Computed values

At the r2SCAN level, the (111) surface of Ta4NiB in P4/mcc (no spin) shows a work function of 3.84 eV.
According to r2SCAN, the (201) surface of tetragonal Ti2CrRh in No. 123 has a work function of 3.71 eV.
At the r2SCAN+rVV10 level, the (112) surface of tetragonal W3Si4 in No. 139 shows a work function of 4.31 eV.
At the r2SCAN level, the (110) surface of CePtSi2 in Cmcm shows a work function of 3.02 eV.
According to r2SCAN, the (001) surface of HfTiSb in I4/mmm has a work function of 3.24 eV.
At the r2SCAN level, the (100) surface of orthorhombic Ca3Ag3Ga8 in No. 71 shows a work function of 3.99 eV.
According to r2SCAN, the (114) surface of tetragonal Ca2Pd4As3 in No. 119 has a work function of 4.25 eV.
According to r2SCAN, the (100) surface of tetragonal Rh5Pt4 in No. 139 has a work function of 4.83 eV.
At the PBEsol level, the (012) surface of Sc5Ni4Si6 in Immm (no spin) shows a work function of 3.89 eV.
According to r2SCAN, the (100) surface of orthorhombic NaLi6Au5 in No. 71 has a work function of 3.20 eV.
At the r2SCAN level, the (11-20) surface of hexagonal SrNi3Ge2 in No. 194 (NM calculation) shows a work function of 3.66 eV.
At the r2SCAN level, the (211) surface of tetragonal Nb4VZnSb2 in No. 140 shows a work function of 3.73 eV.